Calculated properties

Crystal	Case	Functional	Remark	ε(+1/0) − E_VBM, 4H-SiC [eV]	ε(0/-1) − E_VBM, 4H-SiC [eV]
O vacancy with added NH near the interface of SiO2 on the polar faces of 4H-SiC (model 3)	0.8 Å into the amorphous SiO2 from interface 1, the Si face, (0001), of 4H-SiC against SiO2	TASK	one site in one model; one charge is only metastable; the passivant doesn't stay bonded at the defect; its rebonding leaves an atom further out short of a bond; the same calculation in HSE06 missed its lab check	-1.23	3.35